Computed values

Crystal & Space group & System & Theory & Result \\
\hline
CdPd$_{3}$O$_{4}$ & Pm$\bar{3}$n, cubic & conduction electrons & HSE06+SOC & peak relaxation-time-normalized power factor at 300 K 2.9 ×10¹⁰ W/(m K² s); peak relaxation-time-normalized power factor at 600 K 7.8 ×10¹⁰ W/(m K² s); peak relaxation-time-normalized power factor at 900 K 14 ×10¹⁰ W/(m K² s) \\
trigonal BaSi$_{2}$ & P$\bar{3}$m1, trigonal & conduction electrons & HSE06+SOC & peak relaxation-time-normalized power factor at 300 K 0.64 ×10¹⁰ W/(m K² s); peak relaxation-time-normalized power factor at 600 K 2.3 ×10¹⁰ W/(m K² s); peak relaxation-time-normalized power factor at 900 K 4.9 ×10¹⁰ W/(m K² s) \\
Zr$_{3}$Al$_{4}$C$_{6}$ & R$\bar{3}$m, rhombohedral & hole-type charge carriers & HSE06+SOC & peak relaxation-time-normalized power factor at 300 K 0.066 ×10¹⁰ W/(m K² s); peak relaxation-time-normalized power factor at 600 K 0.075 ×10¹⁰ W/(m K² s); peak relaxation-time-normalized power factor at 900 K 0.057 ×10¹⁰ W/(m K² s) \\
Cu$_{3}$VTe$_{3}$S & R3m, rhombohedral & conduction electrons & HSE06+SOC & peak relaxation-time-normalized power factor at 300 K 27 ×10¹⁰ W/(m K² s); peak relaxation-time-normalized power factor at 600 K 43 ×10¹⁰ W/(m K² s); peak relaxation-time-normalized power factor at 900 K 50 ×10¹⁰ W/(m K² s) \\
CaAl2Si2-type BaCd2As2 & P-3m1 & electrons & HSE06+SOC & maximum PF/τ at 600 K with a Seebeck coefficient of at least 100 μV/K in magnitude 14 ×10¹⁰ W/(m K² s); maximum PF/τ at 900 K with a Seebeck coefficient of at least 100 μV/K in magnitude 27 ×10¹⁰ W/(m K² s) \\
YbB$_{6}$ & Pm$\bar{3}$m, cubic & hole-type charge carriers & HSE06+SOC & peak relaxation-time-normalized power factor at 300 K 17 ×10¹⁰ W/(m K² s); peak relaxation-time-normalized power factor at 600 K 3.4 ×10¹⁰ W/(m K² s) \\
LaGa3(BO3)4 & R32 & electrons & HSE06+SOC & peak relaxation-time-normalized power factor at 300 K 9.5 ×10¹⁰ W/(m K² s); peak relaxation-time-normalized power factor at 600 K 24 ×10¹⁰ W/(m K² s); peak relaxation-time-normalized power factor at 900 K 35 ×10¹⁰ W/(m K² s) \\
α'-Sr$_{2}$SiO$_{4}$ & Pnma, orthorhombic & hole-type charge carriers & r2SCAN+SOC & peak relaxation-time-normalized power factor at 600 K 25 ×10¹⁰ W/(m K² s); peak relaxation-time-normalized power factor at 900 K 28 ×10¹⁰ W/(m K² s) \\
eta-Ta$_{2}$N$_{3}$ & Pnma, orthorhombic & hole-type charge carriers & HSE06+SOC & peak relaxation-time-normalized power factor at 300 K 0.72 ×10¹⁰ W/(m K² s) \\
PdO2 & Pnnm & holes & HSE06+SOC & peak relaxation-time-normalized power factor at 300 K 19 ×10¹⁰ W/(m K² s); peak relaxation-time-normalized power factor at 600 K 57 ×10¹⁰ W/(m K² s); peak relaxation-time-normalized power factor at 900 K 76 ×10¹⁰ W/(m K² s) \\
Sr$_{5}$Ta$_{4}$O$_{15}$ & P$\bar{3}$c1, trigonal & conduction electrons & HSE06+SOC & peak relaxation-time-normalized power factor at 300 K 7.6 ×10¹⁰ W/(m K² s); peak relaxation-time-normalized power factor at 600 K 21 ×10¹⁰ W/(m K² s); peak relaxation-time-normalized power factor at 900 K 34 ×10¹⁰ W/(m K² s) \\
ordered Mg$_{0.2}$Cd$_{0.8}$Te & R3m, rhombohedral & hole-type charge carriers & HSE06+SOC & peak relaxation-time-normalized power factor at 300 K 3.9 ×10¹⁰ W/(m K² s); peak relaxation-time-normalized power factor at 600 K 11 ×10¹⁰ W/(m K² s); peak relaxation-time-normalized power factor at 900 K 21 ×10¹⁰ W/(m K² s) \\